Calculated properties

At the PW6B95-D3(BJ)//ωB97X-D3(BJ) level, the vapor-phase conversion of MoCl₄ into MoH(SH)Cl₄ via H₂S oxidative addition (remark: the same calculation in ωB97M-V missed its lab check on activation energies) shows an enthalpy barrier at 298 K with respect to the free reactants on the triplet potential energy surface of 219.3 kJ mol⁻¹.